DFT results

monoclinic HfO2, vacancy on the O sublattice adjacent to a N dopant on an O site, on the O site with 4 Hf neighbours at a mean 2.20 Å and the O site with 4 Hf neighbours at a mean 2.20 Å, net spin 0 μB at charge -1 and 1 μB at charge -2, in a metastable form at charge -2 by DFT-r2SCAN (remark: the pair isn't bound at some charges; one charge would lose its carrier to a band; this method missed its lab check) => (-/2-) thermodynamic transition level above the valence band edge 4.77 eV, (-/2-) thermodynamic transition level below the conduction band edge -0.19 eV